Calculated properties

r2SCAN run on Pt4Si (space group Cmmm) finished: ρ = 17.38 g/cm3, signed distance to the hull of all other phases (positive above) = 13 meV/atom, cohesive energy (E_coh) = 5.95 eV atom⁻¹, density of states at the Fermi level = 0.45 per eV per atom
r2SCAN run on Cu6Zn2Ge (space group P-1) finished: ρ = 8.76 g/cm3, signed distance to the hull of all other phases (positive above) = 44 meV/atom, cohesive energy (E_coh) = 3.38 eV atom⁻¹, density of states at the Fermi level = 0.26 per eV per atom
r²SCAN+rVV10 run on ScNiSi₃ (space group Cmmm) finished: ρ = 4.16 g/cm3, signed distance to the hull of all other phases (positive above) = -26 meV/atom, cohesive energy (E_coh) = 5.37 eV atom⁻¹, density of states at the Fermi level = 0.24 per eV per atom; vs expt.: ScNiSi3 (Amm2): density 4.09 g/cm³ (measured density)
HSE06 run on In₃O₄ (space group Fd3̄m) finished: ρ = 6.86 g/cm3, signed distance to the hull of all other phases (positive above) = 137 meV/atom
r2SCAN run on MnPt (space group P4/mmm) finished: ρ = 14.13 g/cm3, signed distance to the hull of all other phases (positive above) = -172 meV/atom, cohesive energy (E_coh) = 5.21 eV atom⁻¹, density of states at the Fermi level = 0.09 per eV per atom
r²SCAN+rVV10 run on SiPN3 (space group P21) finished: ρ = 3.03 g/cm3, signed distance to the hull of all other phases (positive above) = 7 meV/atom, cohesive energy (E_coh) = 5.41 eV atom⁻¹
r²SCAN+rVV10 run on Ce₅Sn₃ (space group I4/mcm) finished: ρ = 7.16 g/cm3, signed distance to the hull of all other phases (positive above) = -27 meV/atom, cohesive energy (E_coh) = 4.74 eV atom⁻¹, density of states at the Fermi level = 0.80 per eV per atom
r2SCAN run on PtGaO₄ (space group I4₁md) finished: ρ = 8.71 g/cm3, signed distance to the hull of all other phases (positive above) = 34 meV/atom, cohesive energy (E_coh) = 4.43 eV atom⁻¹, density of states at the Fermi level = 0.14 per eV per atom
r²SCAN+rVV10 run on Sc5GaTe4 (space group I4/m) finished: ρ = 5.46 g/cm3, signed distance to the hull of all other phases (positive above) = 34 meV/atom, cohesive energy (E_coh) = 4.62 eV atom⁻¹, density of states at the Fermi level = 0.44 per eV per atom
r2SCAN run on Y₅Si₂Sb₂ (space group Cmce) finished: ρ = 5.26 g/cm3, signed distance to the hull of all other phases (positive above) = -8 meV/atom, cohesive energy (E_coh) = 4.97 eV atom⁻¹, density of states at the Fermi level = 0.69 per eV per atom
rev-vdW-DF2 run on PtGa₈Ge₃Br₃₂ (space group C2/m) finished: ρ = 4.17 g/cm3
LDA run on ThRhSn (space group P6̄2m) finished: ρ = 11.70 g/cm3, signed distance to the hull of all other phases (positive above) = -105 meV/atom, density of states at the Fermi level = 0.22 per eV per atom